DFT results

r²SCAN gives Al substituting for Si at the coincidence interface of Si-terminated CoSi2(111) with Ru(0001) (substituting for Si 2.5 Å from the interface plane, one solute atom per 0.86 nm², matched at 7:13 surface cells, rotated by 5.2°, Ru strained by 2% and 2%) (remark: not checked against measurements; an idealized interface, with no sites tried inside the Ru) a segregation energy relative to a substitutional site in bulk CoSi₂ (negative = favorable segregation) of -0.07 eV.